First-principles data

* Hf2PdCu (space group No. 123): WC density of states within about 0.2 eV of the Fermi level 0.903 states/eV per atom, mean Fermi velocity 3.395 10⁵ m/s
* Cd6ZnS7 (space group No. 160): r2SCAN lowest optical phonon at the zone centre (negative if imaginary) 22.84 cm⁻¹
* V3Mo5 (space group No. 123), pressurized to 16 GPa: HSE12s+SOC (remark: doubtful: the average over energy may be far from the value at the Fermi level itself, and can even change the other way) density of states within about 0.2 eV of the Fermi level 0.444 states/eV per atom
* CsPbInCl6 (space group No. 149): MACE-MPA-0+D3(BJ) (machine-learned potential) energy of formation -1.56 eV/atom
* CdCu6Si (space group No. 187): TM density of states within about 0.2 eV of the Fermi level 0.315 states/eV per atom
* Al (space group No. 63): rVV10 density of states within about 0.2 eV of the Fermi level 0.398 states/eV per atom, mean Fermi velocity 13.03 10⁵ m/s
* InZr3 (space group No. 139): PBEsol density of states within about 0.2 eV of the Fermi level 0.939 states/eV per atom, mean Fermi velocity 3.124 10⁵ m/s, Drude plasma energy (mean over directions) 3.907 eV, Drude plasma energy (in the basal plane) 4.310 eV, Drude plasma energy (along c) 2.939 eV, resistivity times mean free path, ρλ (mean over directions) 12.25 10⁻¹⁶ Ω m²
* delta′-NbN (space group P63/mmc), -1.6% uniaxial strain along [0001]: HSE12 density of states within about 0.2 eV of the Fermi level 0.115 states/eV per atom, energy relative to the unstrained cell 5.755 meV/atom, uniaxial stress, positive in tension -11.01 GPa
* TaSe2H (space group No. 160): HSE06+D3 density 8.362 g/cm³, mean distance to the nearest neighbour 2.291 Å, lattice constant a 3.399 Å, lattice constant c 20.24 Å, mean distance from the Se site to its 6 nearest neighbours 2.621 Å
* Sc3Rh2 (space group P-3m1), on the lattice of Sc3Pt2: SCAN density of states within about 0.2 eV of the Fermi level 0.759 states/eV per atom
* AuCu2SbS4 (space group No. 121): HSEsol bulk modulus 79 GPa
* TiTe3 (space group P21/m): rVV10 volume 28.4 Å³/atom